DFT results

YPdZn(10-10) surface (P-62m, #189), 18.7 Å film
functional: r2SCAN+D3(BJ)
surface energy per unit area: 1.70 J/m^2

ZrTi2Ni9(0001) surface (R-3m, #166), 12.5 Å film
functional: HSE12s
remark: doubtful: it includes the strain energy of another functional's geometry
surface energy per unit area: 2.26 J/m^2

Cu5Al2(0001) surface (R-3m, #166), 14.3 Å film
functional: PBEsol
surface energy per unit area: 1.67 J/m^2

Pd6Au5Ag(001) surface (P2/m, #10), 20.6 Å film
functional: HSE12s
remark: doubtful: it includes the strain energy of another functional's geometry
surface energy per unit area: 1.03 J/m^2

Ti2Au (I4/mmm), (001) surface, 11.1 Å film
functional: vdW-DF-cx
surface energy per unit area: 3.02 J/m^2

PdAuSnBi (P3m1), (11-20) surface, 6.4 Å film
functional: PBEsol
surface energy per unit area: 0.83 J/m^2

YIrGa (Pnma), (001) surface, 7.7 Å film
functional: PBEsol
surface energy per unit area: 1.65 J/m^2

RhPt3(100) surface (I4/mmm, #139), 3.9 Å film
functional: PBEsol
surface energy per unit area: 2.36 J/m^2

Sc3InGaN5 (Imm2), (010) surface, 9.0 Å film
functional: HSE06
surface energy per unit area: 1.04 J/m^2

BaPdIn(010) surface (C2/m, #12), 9.5 Å film
functional: LDA
remark: doubtful: it includes the strain energy of another functional's geometry
surface energy per unit area: 0.97 J/m^2

TiV6Mn2(100) surface (C2/m, #12), 17.6 Å film
functional: r2SCAN
surface energy per unit area: 3.33 J/m^2

LaOH(11-20) surface (R-3m, #166), 10.0 Å film
functional: r2SCAN+D4+SOC
surface energy per unit area: 1.02 J/m^2

La2IrPd(110) surface (P4/mmm, #123), 10.1 Å film
functional: PBEsol
surface energy per unit area: 0.79 J/m^2

Sr2PdIn2(010) surface (C2/m, #12), 8.8 Å film
functional: HSE06
remark: doubtful: it includes the strain energy of another functional's geometry
surface energy per unit area: 0.68 J/m^2

MgPbSnSe3 (P3m1), (11-20) surface, 6.2 Å film
functional: PBEsol
surface energy per unit area: 0.54 J/m^2

BaAg2GaGe(100) surface (P4/nmm, #129), 6.8 Å film
functional: r2SCAN
surface energy per unit area: 0.79 J/m^2

Co2Ni3 (I4/mmm), (001) surface, 17.5 Å film
functional: r2SCAN
surface energy per unit area: 2.53 J/m^2

Pb2CdSeTe2(010) surface (Imm2, #44), 9.3 Å film
functional: MS-PBEl
remark: doubtful: it includes the strain energy of another functional's geometry
surface energy per unit area: 0.15 J/m^2

KCaBiI6(11-20) surface (P312, #149), 15.8 Å film
functional: PBEsol
surface energy per unit area: 0.18 J/m^2

TiAgIn (P63/mmc), (11-20) surface, 7.0 Å film
functional: LDA
remark: doubtful: it includes the strain energy of another functional's geometry
surface energy per unit area: 1.48 J/m^2

Cr2ZrS4 (C2/m), (001) surface, 5.4 Å film
functional: r2SCAN
remark: doubtful: it includes the strain energy of another functional's geometry
surface energy per unit area: 0.62 J/m^2

VCr2Mn3(101) surface (P4/mmm, #123), 8.0 Å film
functional: r2SCAN+rVV10
surface energy per unit area: 3.97 J/m^2

La6Te3SeS2(010) surface (C2/m, #12), 19.3 Å film
functional: HSE06
remark: doubtful: it includes the strain energy of another functional's geometry
surface energy per unit area: 0.92 J/m^2

K2MnCl4Br2(101) surface (I4/mmm, #139), 11.3 Å film
functional: HISS
remark: doubtful: it includes the strain energy of another functional's geometry
surface energy per unit area: 0.06 J/m^2